First-principles data

| compound | symmetry | functional | remark | static k value |
|---|---|---|---|---|
| Cu₃Al₂InSe₆ | No. 5 | r2SCAN+D3(BJ) | doubtful | 10.0 |
| ScGaAlInN4 | Pm | r2SCAN | - | 10.8 |
| KLi2Sb | Pmmn | PBEsol | doubtful | 11.5 |
| Zn₆Sb₃AsO₁₂ | No. 7 | PBEsol | - | 9.1 |